Computed values

CsY2Ru6Ge4As2 (I4/mmm) by r2SCAN meta-GGA → G-modulus 46 GPa, E-modulus 115 GPa